Crystal	Space group	Case	experiment	Method	Remark	Formation energy [eV per atom]
In2ScGaO6	R3	-	-	DFT-PBEsol	-	-2.17
Li2TaNbO6	R-3	-	-	WC	doubtful: it includes the strain energy of another functional's geometry	-2.74
beta-Ge3N4	-	-	Ge3N4 (phase not stated): formation enthalpy -15.7 kcal/mol (298 K)	DFT (r2SCAN)	-	-0.16
Sn3Si4	R3m	-	-	DFT-PBEsol	-	0.19
TiSiN2O	Cc	-	-	DFT-PBEsol	-	-1.72
Ta5NbC3	Cm	-	-	DFT (r2SCAN)	-	-0.66
GeBi2Te4	R3m	two-dimensional structure, 1 monolayer	-	RPBE	doubtful: it includes the strain energy of another functional's geometry	-0.18
InTe	P63/mmc	-	InTe (I4/mcm): formation enthalpy -17.2 kcal/mol (298 K)	PET-OMat-S (machine-learned potential)	doubtful: it includes the strain energy of another functional's geometry	-0.35
Cs2IrCl6	Fm-3m	-	-	DFT-PBEsol	-	-1.29
InGaSb2	P3m1	-	-	PET-OMat-S+D3(BJ) (machine-learned potential)	-	-0.03
Hf4PtS8Se2	Cm	sheet, 1 layer	-	r²SCAN+D3(BJ)-ATM	doubtful: it includes the strain energy of another functional's geometry	-1.45
Ta2TiVSe8	C2/m	-	-	vdW-DF-C09	doubtful: it includes the strain energy of another functional's geometry	-0.73